First-principles data

Crystal, Space group, Case, Theory, Donor level below the CBM (HSE06) [eV], Deepest defect level from the nearest band edge (HSE06) [eV]
ZrTi2O6, P1, interstitial Li, the study of a defect in HSE06 (with r2SCAN's lattice and size correction), 0.72, 0.72